Calculated properties

Task: estimate the DFT (PBEsol) result for the (100) facet of orthorhombic tungsten cobalt silicide (WCoSi) [Pnma, orthorhombic] (film 9.0 angstroms in thickness).
Answer: average nearest-neighbor distance 2.327 Å, distance between the top and bottom atomic planes of the slab 8.698 Å and minimum distance between any two atoms 2.206 Å

Q: What does DFT (PBE) give for the (0001) facet of D019 SnTi3 (film 9.5 angstroms in thickness)?
A: The average nearest-neighbor distance is 2.810 Å, the distance between the top and bottom atomic planes of the slab is 7.715 Å and the minimum distance between any two atoms is 2.771 Å.

Task: estimate the DFT (PBE) result for the (010) surface of MgZn2O3 [Imm2] (19.6 Å film).
Answer: average nearest-neighbor distance 1.968 Å, distance between the top and bottom atomic planes of the slab 17.88 Å and minimum distance between any two atoms 1.872 Å

Q: What does PBE+D3(BJ) give for a 2D form of orthorhombic molybdenum rhenium sulfide (MoReS4) [Pmmn, orthorhombic] (thickness 1 layer)?
A: The average nearest-neighbor distance is 2.389 Å, the geometric thickness (center to center of the outermost atoms) is 3.308 Å, the a is 3.099 Å and the lattice constant b is 5.490 Å.

Task: estimate the DFT (PBE) result for a (110) film of TiSi (about 7 Å thick, with Ge for the outermost Si).
Answer: average nearest-neighbor distance 2.519 Å, geometric thickness (center to center of the outermost atoms) 6.144 Å and substituent–host NN distance in the slab 2.620 Å

Task: estimate the DFT (PBEsol) result for the (001) facet of orthorhombic NiGe [Pnma, orthorhombic] (film 5.7 angstroms in thickness).
Answer: average nearest-neighbor distance 2.317 Å, distance between the top and bottom atomic planes of the slab 4.450 Å and minimum distance between any two atoms 2.301 Å

Q: What does DFT (PBEsol) give for the (111) facet of cubic intermetallic Be3Mn [Pm-3m, cubic] (film 7.4 angstroms in thickness)?
A: The average nearest-neighbor distance is 2.185 Å, the distance between the top and bottom atomic planes of the slab is 5.718 Å and the minimum distance between any two atoms is 2.124 Å.

Q: What does DFT (PBEsol) give for the (10-10) surface of Li6AgZn [R-3m] (5.2 Å film)?
A: The average nearest-neighbor distance is 2.641 Å, the distance between the top and bottom atomic planes of the slab is 4.352 Å and the minimum distance between any two atoms is 2.448 Å.

Q: What does DFT (PBEsol) give for the (110) facet of tetragonal SiTe2 [I-42d, tetragonal] (film 20.0 angstroms in thickness)?
A: The average nearest-neighbor distance is 2.489 Å, the distance between the top and bottom atomic planes of the slab is 19.00 Å and the minimum distance between any two atoms is 2.319 Å.

Task: estimate the DFT (PBEsol) result for a (001)-oriented film of molybdenum cobalt boride (MoCo2B4) (about 12 Å thick, with manganese in place of the outermost cobalt).
Answer: average nearest-neighbor distance 1.937 Å, geometric thickness (center to center of the outermost atoms) 10.77 Å and substituent–host NN distance in the slab 2.022 Å

Q: What does DFT (PBE) give for the (100) facet of monoclinic tantalum niobium carbide (Ta4NbC5) [C2/m, monoclinic] (film 13.7 angstroms in thickness)?
A: The average nearest-neighbor distance is 2.140 Å, the distance between the top and bottom atomic planes of the slab is 12.48 Å and the minimum distance between any two atoms is 2.021 Å.

Q: What does r2SCAN+D3(BJ) give for a 2D form of monoclinic SnSSe [Cm, monoclinic] (2-layer slab)?
A: The average nearest-neighbor distance is 2.615 Å, the geometric thickness (center to center of the outermost atoms) is 9.403 Å and the mean interlayer spacing ⟨d⟩ is 6.144 Å.

Task: estimate the DFT (PBE) result for the (11-20) surface of ZnSiN2 [P3m1] (6.2 Å film).
Answer: average nearest-neighbor distance 1.767 Å, distance between the top and bottom atomic planes of the slab 5.192 Å and minimum distance between any two atoms 1.649 Å

Q: What does DFT (PBEsol) give for the (11-20) facet of trigonal Ga2PAs [P3m1, trigonal] (film 9.8 angstroms in thickness)?
A: The average nearest-neighbor distance is 2.365 Å, the distance between the top and bottom atomic planes of the slab is 8.440 Å and the minimum distance between any two atoms is 2.286 Å.

Q: What does r2SCAN+D3(BJ) give for a 2D form of trigonal SnSTe [P3m1, trigonal] (thickness 1 layer)?
A: The average nearest-neighbor distance is 2.725 Å, the geometric thickness (center to center of the outermost atoms) is 3.250 Å and the a is 3.870 Å.

Task: estimate the DFT (PBEsol) result for a (11-20)-oriented film of intermetallic AuAg (slab thickness ca. 9 Å, Miller indices {110} in the underlying cubic lattice, Zn substitution at the outermost Ag positions).
Answer: average nearest-neighbor distance 2.715 Å, geometric thickness (center to center of the outermost atoms) 6.901 Å and substituent–host NN distance in the slab 2.669 Å

Task: estimate the DFT (PBE) result for the (110) facet of B2 MoW [Pm-3m, cubic] (film 13.5 angstroms in thickness).
Answer: average nearest-neighbor distance 2.695 Å, distance between the top and bottom atomic planes of the slab 11.10 Å and minimum distance between any two atoms 2.654 Å

Q: What does DFT (PBEsol) give for the (11-20) surface of InGaAl2N4 [P3m1] (4.8 Å film)?
A: The average nearest-neighbor distance is 1.879 Å, the distance between the top and bottom atomic planes of the slab is 3.662 Å and the minimum distance between any two atoms is 1.789 Å.

Task: estimate the DFT (PBE) result for the (0001) facet of dhcp Al [P63/mmc, hexagonal] (film 11.8 angstroms in thickness).
Answer: average nearest-neighbor distance 2.840 Å, distance between the top and bottom atomic planes of the slab 9.478 Å and minimum distance between any two atoms 2.840 Å

Q: What does DFT (PBEsol) give for the (010) surface of HfZrTiN3 [Imm2] (6.7 Å film)?
A: The average nearest-neighbor distance is 2.141 Å, the distance between the top and bottom atomic planes of the slab is 4.597 Å and the minimum distance between any two atoms is 2.020 Å.

Q: What does rVV10 give for a 2D form of monoclinic TiHfGe2Te8 [Cm, monoclinic] (thickness 1 layer)?
A: The average nearest-neighbor distance is 2.764 Å, the geometric thickness (center to center of the outermost atoms) is 7.372 Å, the a is 4.002 Å and the lattice constant b is 11.06 Å.

Task: estimate the DFT (PBE) result for the (001) facet of monoclinic tungsten iridium oxide (WIrO4) [P21/c, monoclinic] (film 7.8 angstroms in thickness).
Answer: average nearest-neighbor distance 1.897 Å, distance between the top and bottom atomic planes of the slab 6.852 Å and minimum distance between any two atoms 1.825 Å

Q: What does rev-vdW-DF2 give for a sheet of InB2N3 [R-3c] (2 layers)?
A: The average nearest-neighbor distance is 1.568 Å, the geometric thickness (center to center of the outermost atoms) is 3.291 Å and the mean interlayer spacing ⟨d⟩ is 3.162 Å.

Task: estimate the DFT (PBE) result for the (010) surface of BaS2 [C2/c] (7.2 Å film).
Answer: average nearest-neighbor distance 2.453 Å, distance between the top and bottom atomic planes of the slab 5.511 Å and minimum distance between any two atoms 2.112 Å